Computed values

Crystal	Symmetry	Functional	Remark	Ordinary Hall coefficient R0 at 295 K in a weak field parallel to a (negative for electron-like carriers) [×10⁻¹⁰ m³/C]	Ordinary weak-field Hall coefficient at 295 K with the field along the c axis (negative for electron-like carriers) [×10⁻¹⁰ m³/C]	Directionally averaged low-field Hall coefficient R0 at T = 295 K [×10⁻¹⁰ m³/C]	Phonon-limited Hall mobility at 295 K from direction-averaged transport coefficients [cm²/Vs]
NiAs-type ScTe	P63/mmc	RPBE + Boltzmann transport with electron-phonon scattering	the same calculation in r2SCAN missed its lab check on Hall coefficients for a constant mean free path; without dispersion, so weakly bound layers or chains may lie too far apart; so anisotropic that a polycrystal's value can lie far from the mean	-1.55	7.16	1.35	2.5